When a thin film exposing the (10-10) face of AuPd2InSn2 (thickness ≈ 12 Å, indices referred to the ordered cell, Pb substituted for the outermost Sn) is calculated with HSE06 (remark: doubtful: the cells may differ in a second way, such as a distortion that only some of them made, so their differences needn't come from the stated change), the work function is 4.00 eV. We ran HSE06 on a thin film exposing the (001) face of Co5Ni2 (film thickness ~11 Å, {210}-oriented with respect to the parent cubic axes, Ru in place of the outermost Co) (remark: doubtful: the run may have ended in a false, metastable or unconverged electronic or spin state) and found that its work function is 4.00 eV.